Calculated properties

amorphous In-Zn oxide (In:Zn = 1:5), O atom (bonded to 1 In and 3 Zn; 3.36 Å from the defect) at interstitial H (charge +1; as a hydroxyl; nearest metals Zn at 2.4 Å, Zn at 2.5 Å, Zn at 2.5 Å, Zn at 2.6 Å and In at 2.7 Å) by r²SCAN (remark: such values missed their lab check; a learned potential made the glass) -> C_Q(¹⁷O) 2.23 MHz, electric-field-gradient (EFG) asymmetry η 0.82
SiH2CH3 adsorbate on tetragonal MoSi2(112) (Si termination) precovered with (CH3)3CN at 2.4 nm⁻², surface cell area 1.65 nm² by optB88-vdW//rev-vdW-DF2 (remark: the same calculation in rev-vdW-DF2 missed its lab check on clean surfaces; the clean surface's cell may differ in width) -> adsorption energy penalty vs. the clean surface (positive = weaker binding) 0.53 eV
the gas-phase ligand exchange In(CH3)3 + GeH4 → InH(CH3)2 + GeH3CH3 by CCSD(T)//ωB97X-D3(BJ) (remark: not checked against measurements; its basis overbinds saddles with such heavy atoms, so the barrier is probably too low) -> Δ‡H at 298 K (singlet PES, referenced to separated reactants) 135.7 kJ mol⁻¹
β-Si3N4 in #176, vacancy–carbon complex (v_N–C_N), 3-fold Si-coordinated N site (mean distance 1.73 Å) and 3-fold Si-coordinated N site (mean distance 1.74 Å), total magnetic moment 1 μB for q = -1 and 0 μB for q = -2, metastable configuration for q = -2 by DD-r2SCAN (remark: the pair isn't bound at some charges; such values missed their lab check) -> emission bandwidth at 0 K for electron capture by a center of charge -1 0.53 eV, emission linewidth at 0 K for hole capture by the -2 charge state 0.57 eV
a-Ta2O5 with OH coverage of 4.7 nm⁻², surface O atom (bonded to H and Ta, and to Ti of the adsorbate; 1.1 Å below the adsorbate-free surface's top heavy atom) beside the adsorbed product of the step O-Ti(NMe2)3* + H2O → O-Ti(NMe2)2(OH)* + HNMe2 (earlier: Ti(NMe2)4 binds at O-H and loses NMe2 as HNMe2), adsorbed at a surface density of 0.79 × 10¹⁴ per cm² by PBEsol ΔSCF on r2SCAN+rVV10 geometries (remark: its lab check passed, but had no case like this; one small patch, and a learned potential made the glass; the surface is metastable, as it has a lower form; the product may have lower forms) -> BE(O 1s) relative to E_vac of the surface prior to adsorption (single-line experimental calibration) 536.34 eV, O 1s relative binding energy (substrate line set to zero) 1.00 eV
hydroxylated rutile SnO2(110) with 4.7 terminal and 4.7 bridging OH per nm², surface O atom (bonded to 2 Sn, and to Ga of the adsorbate; 0.7 Å below the adsorbate-free surface's top heavy atom) beside the adsorbed product of the step O-H* + GaMe3 → O-GaMe2* + CH4, adsorbed at a surface density of 0.78 × 10¹⁴ per cm² by r2SCAN ΔSCF on r2SCAN+rVV10 geometries (remark: its lab check passed, but had no case like this; the product may have lower forms) -> BE(O 1s) relative to E_vac of the surface prior to adsorption (single-line experimental calibration) 536.02 eV, O 1s relative binding energy (substrate line set to zero) 0.02 eV, initial-state O 1s chemical shift referenced to the substrate signal -0.11 eV, ΔBE_final(O 1s) vs. substrate peak 0.13 eV
Si0.5Ge0.5(100) bearing OH at the Si end and H at the Ge end of each dimer, zigzagging along the dimer row, band of the bend of GeH bonded to Ge and two Si (2 modes per cell) at the reacting site before the step O-H* + SiMe3(NMe2) → O-SiMe3* + HNMe2, cell area 1.2 nm² by GGA-PBEsol (remark: not checked against measurements; one random arrangement of the alloy) -> IR intensity per cell from the dynamic dipole normal to the surface 0.4 km/mol
reaction Mo(CH2CHCH2)Cp(CO)2* → Mo(CH2CHCH2)(CO)2* + (Cp)* on Mo(321) precovered with 10.8 O per nm², surface cell area 1.67 nm² by harmonic transition-state theory on r2SCAN+rVV10//rev-vdW-DF2 (remark: the same calculation in rev-vdW-DF2 missed its lab check on clean surfaces' barriers; the barrier may be far too high, as the path may not begin at the reactant's lowest pose; the layer rearranges into a higher form than its reference, and a lower one may exist; the path may rise further; any barrier to entering the layer is left out; only an estimate, as no saddle converged; may be too fast, as any rise to the separated fragments isn't counted) -> log10 of the reactive uptake coefficient at 300 °C, excluding site blocking by the layer -7.5
excess hydrogen atom in a-Ta75Si25, single-cell value, strongest binding site, Ta neighbor distances 1.96/1.97/1.98/2.09 Å, w/o ZPE by PBEsol on rescaled r2SCAN geometries (remark: the same calculation in r2SCAN missed its lab check on diffusion barriers; a learned potential made the glass) -> lowest site solution energy per atom referenced to gaseous H2 -0.64 eV
InP in #216, periodically ordered alloy containing 1 C_P per 8 P lattice sites, modeled as electrically neutral In8P7C in a F-43m cell by r²SCAN (remark: good to about 1 Å³) -> misfit volume per C solute atom with respect to the pure host -21.9 Å^3
Ru-decorated Σ5 (310)[001] symmetric tilt grain boundary in bcc W, taking the place of tungsten atoms, 3.15 solute atoms per square nanometre by PBEsol + SOC + Landauer transport (remark: the same calculation in r2SCAN missed its lab check on pure metals' clean boundaries; may not be converged) -> solute-induced increase in specific grain boundary resistance 0.030 fΩ m², ASR (area-specific resistance) 1.27 fΩ m², R̄ 50.5 %, area-normalized Landauer conductance 0.3990 ×10¹⁵ S/m²
gaseous Y(iPr)Cl2, name: dichloro(isopropyl)yttrium by ωB97M-V//ωB97X-D3(BJ) -> ΔE_relax (cation, neutral geometry → cation geometry) -0.85 eV, E(anion, optimized) − E(anion, neutral geometry) -0.17 eV
vapor-phase conversion of Sc(CH3)Br2 and Al(CH3)3 into Sc(CH3)2Br and Al(CH3)2Br by exchange of ligands by collision-limit rate theory on PW6B95-D3(BJ)//ωB97X-D3(BJ) (remark: not checked against measurements; no saddle was found, and the real rate may be far lower; the pair may be trapped as a complex) -> base-10 logarithm of an upper limit to the limiting high-pressure rate constant k∞ in cm³ molecule⁻¹ s⁻¹ at 100 °C -16.9, base-10 logarithm of an upper limit to the limiting high-pressure rate constant k∞ in cm³ molecule⁻¹ s⁻¹ at 200 °C -15.0, base-10 logarithm of an upper limit to the limiting high-pressure rate constant k∞ in cm³ molecule⁻¹ s⁻¹ at 300 °C -13.8, base-10 logarithm of an upper limit to the limiting high-pressure rate constant k∞ in cm³ molecule⁻¹ s⁻¹ at 400 °C -13.0
the reaction Al(dmap)* → Al* + dmap* on Al-terminated NiAl(100), dmap: 1-dimethylamino-2-propoxide by r2SCAN+rVV10//rev-vdW-DF2 (remark: this method puts whole depositions too far uphill) -> reaction energy E_rxn, non-interacting separate adsorbates -0.33 eV
cubic SrTiO3, substitutional bismuth impurity at the titanium site (Bi_Ti), growth conditions chosen to minimise the dopant's formation energy, chemical potentials of -1.73 eV (Bi) and -8.87 eV (Ti) referenced to the elements by r2SCAN with HSE06 band edges (remark: not checked against measurements) -> E_f(q = +1, EF = E_VBM) -0.67 eV, formation energy with the Fermi level at midgap 1.00 eV
amorphous InGaZnO4 with 6.9 OH per nm², N atom (bonded to 2 C and Ga) of intact adsorbed Ga(NMe2)3, coverage 0.86 per nm² by r2SCAN ΔSCF on r2SCAN+rVV10 geometries (remark: not checked against measurements; one small patch, and a learned potential made the glass; the surface is metastable, as it has a lower form; a bond of the surface opens) -> core-level N 1s binding-energy shift (relative to N bonded to 2 C and Ga in gaseous Ga(NMe2)3) -0.79 eV, initial-state part of the N 1s shift (relative to N bonded to 2 C and Ga in gaseous Ga(NMe2)3) 0.04 eV, final-state (screening) part of the N 1s shift (relative to N bonded to 2 C and Ga in gaseous Ga(NMe2)3) -0.83 eV
elementary step NbCl5* → NbCl4* + Cl* on the Si termination of NbSi2(10-12) at 16.9 nm⁻² Nb precoverage, surface cell area 1.53 nm² by optB88-vdW//rev-vdW-DF2 (remark: the same calculation in rev-vdW-DF2 missed its lab check on clean surfaces' barriers; the surface itself rearranges; counts from the reactant's rearranged layer; the top may be too high, as its layer is in a higher form than the reactant's; the layer is metastable; only an estimate, as no saddle converged; the clean surface's value is doubtful) -> difference in gas-referenced transition-state energy between the covered and clean surfaces (covered − clean) -4.45 eV
reaction Co(iPr-dad)2* → Co(CH3CH(CH3)NCHCNCH(CH3)CH3)(iPr-dad)* + H* on Si-terminated CoSi2(111) precovered with 5.4 Cl per nm², 1.49 nm² cell, iPr-dad: 1,4-diisopropyl-1,4-diazabutadiene by harmonic transition-state theory on RPBE//rev-vdW-DF2 (remark: the barrier may be too high, as the path starts above the reactants' lowest state; may be too fast, as any rise to the separated fragments isn't counted; the reactant is unbound in this method, so this means little) -> 200 °C forward rate constant, log10(k/s⁻¹) 3.8, 300 °C forward rate constant, log10(k/s⁻¹) 5.5, 400 °C forward rate constant, log10(k/s⁻¹) 6.7
α-cristobalite SiO2(101) surface with 4.9 single silanol groups per nm², band of the bend of OH bonded to Si (the higher in wavenumber of 2 such; one mode per cell) at the reacting site after the step O-H* + HfCp2Cl2 → O-Hf(C5H5)2Cl* + HCl, cell area 1.6 nm² by rev-vdW-DF2 (remark: not checked against measurements; the product may have lower forms) -> IR intensity per cell from the dynamic dipole normal to the surface 31 km/mol
third transition state in the aqueous cleavage of the Si-Si bond of Si(OH)2-Si on an edge of a ten-atom cage cut from silicon and capped with H, as on a (100) face (a cluster model of silicon) by F⁻ with NH4⁺, 3 further explicit waters, etchant at 1 mol/L, its parts already together, associative path; at this point: H transfer by B3LYP-D4/C-PCM -> d(Si–Si) for the bond to the leaving group 4.124 Å, imaginary frequency magnitude 963 cm-1
gas-phase proton-transfer reaction PtClI(CO)2 + HI → PtI2(CO)2 + HCl by ωB97M-V//ωB97X-D3(BJ) -> transmission coefficient κ (Eckart tunneling, highest TS, 100 °C) 1.4, transmission coefficient κ (Eckart tunneling, highest TS, 200 °C) 1.2, transmission coefficient κ (Eckart tunneling, highest TS, 300 °C) 1.1, transmission coefficient κ (Eckart tunneling, highest TS, 400 °C) 1.1
GaAs, substitutional chromium impurity at the gallium site (Cr_Ga), neutral charge state, spin magnetic moment 3 μB by r²SCAN (remark: rough, as its electronic state depends on the k-points) -> on-site IFC of Cr (softest axis) 9.5 eV/Å², on-site force constant of Cr along the intermediate principal axis 9.5 eV/Å², on-site spring constant k_max of chromium in the direction of greatest stiffness 11.0 eV/Å²
3C-SiC in #216, nitrogen at an interstitial site (N_i), charge state +1, 2 unpaired electrons by r²SCAN -> on-site IFC of N (softest axis) 8.3 eV/Å², on-site force constant of N along the intermediate principal axis 30.2 eV/Å², on-site spring constant k_max of nitrogen in the direction of greatest stiffness 52.9 eV/Å²
AlH3I* → AlH2I* + H* on Al/Cu-terminated η2-CuAl(001) (axes b < c < a) by optB88-vdW//rev-vdW-DF2 (remark: the same calculation in rev-vdW-DF2 missed its lab check) -> transition-state energy relative to the adsorbed reactant 0.73 eV
WC in #187, vacancy-mediated migration of indium, substitutional on the W site, paired with a W vacancy, chemical potentials limited by the elemental phases or spontaneous vacancy formation, competing compounds neglected by RPBE on r2SCAN geometries (remark: the same calculation in r2SCAN missed its lab check; diffusion in real samples may be far faster) -> Ea for diffusion, equilibrium cv, W-rich 9.22 eV, Ea for diffusion, equilibrium cv, C-rich 8.82 eV
Si(111):H (1 H per top Si), etch step (*Si)SiBr3 + HBr(g) → *SiH + SiBr4(g) (HBr breaking the last Si-Si back bond), 1.15 nm² surface cell by r2SCAN+rVV10 -> change in perpendicular dipole moment per cell from the starting surface to the end of the step (positive towards the vacuum, any evolved gas removed) 0.18 e Å
Pca2₁ HfO2 with 12.5% Ti on the cation sites, epitaxially strained to the (111) plane of the polar phase at 0% biaxial strain, in its own lowest-energy orientation, single Hf28Ti4O64 SQS by r²SCAN (remark: not checked against measurements) -> shortest pseudocubic lattice parameter 4.983 Å, intermediate edge length of the pseudocubic cell 5.033 Å, longest cell edge in the pseudocubic setting 5.244 Å
elementary step SiCl4* → SiCl3* + Cl* on the Si termination of NiSi2(111) at 15.6 nm⁻² Ni precoverage, surface cell area 1.15 nm² by optB88-vdW//rev-vdW-DF2 (remark: the same calculation in rev-vdW-DF2 missed its lab check on clean surfaces' barriers; DFT didn't follow the whole path) -> transition-state energy relative to the adsorbed reactant 0.28 eV, reverse barrier height, Eb,rev, from products at infinite separation on the surface 1.30 eV, apparent activation barrier, referenced to the gas-phase reactant -0.61 eV
substitutional S at the N dangling-bond site (two Si back-bonds) close to the interface of Si3N4 and Si(001), depth in a-Si3N4 = 0.4 Å, relative to interface 1 by TASK (remark: one site in one model; one charge is only metastable; its depth differs with its charge; the same calculation in HSE06 missed its lab check) -> defect level (+2/0) above EV of silicon -1.47 eV, defect level (+1/0) above EV of silicon -2.38 eV
rock salt Al0.67Sc0.33N with Zn on 8.33% of the cation sites and Hf on 8.33% of the cation sites, stress-free, one quasi-random Al24Sc16Hf4Zn4N48 cell by LDA (remark: not checked against measurements) -> unit-cell edge length a 4.244 Å
hafnon (HfSiO4), substitutional nickel impurity at the hafnium site (Ni_Hf), M_tot = 3 μ_B at q = +1, M_tot = 2 μ_B at q = 0 by HISS (remark: such values missed their lab check) -> Franck–Condon relaxation energy in charge state +1 after a vertical transition from charge state 0 0.99 eV, Huang–Rhys factor in charge state +1, starting from the geometry of charge state 0 20, effective vibrational quantum ħΩ at charge +1 along the generalized coordinate Q between charge states +1 and 0 42 meV, Franck–Condon relaxation energy in charge state 0 after a vertical transition from charge state +1 1.04 eV, Huang–Rhys factor in charge state 0, starting from the geometry of charge state +1 21, effective vibrational quantum ħΩ at charge 0 along the generalized coordinate Q between charge states +1 and 0 42 meV
amorphous 2:1:3 indium-gallium-zinc oxide, O atom (neighbours Zn at 1.90 Å (which has 4 O), Zn at 1.99 Å (5 O), In at 2.18 Å (5 O), Ga at 2.19 Å (5 O)), quenched structure 2, no defects, broadening of 1 eV, energy axis shifted so the ZnO peak matches experiment by LAK with a full core hole on r2SCAN geometries (remark: not checked against measurements; a learned potential made the glass) -> oxygen K-edge photoabsorption cross section at peak 1 of 2 1.10 Mb, O K-edge XANES peak height (absolute cross section, 2nd of 2 peaks) 0.81 Mb